Simulation summary

| Compound | Symmetry | System | Theory | Conduction band minimum below the vacuum level [eV] |
|---|---|---|---|---|
| Sr2Cu2ZnO2S2 | I4/mmm | (1 0 0) slab, film thickness 7.9 Å | vdW-DF-cx | 2.91 |